{"formula": "BNO3SnTi", "sg": "P3", "xc": "r2SCAN", "density [g/cm³]": 3.71, "energy above competing phases [meV/atom]": 14, "cohesive energy [eV/atom]": 6.13}